Computed values

* WMoPt4 [P4/mmm], +2.4% uniaxial strain along [001], other dimensions held: DFT-r2SCAN density of states N(E) averaged over approximately EF ± 0.2 eV 0.647 states/eV per atom, strain energy Es 11.00 meV atom⁻¹, σ (uniaxial, tension positive) 9.353 GPa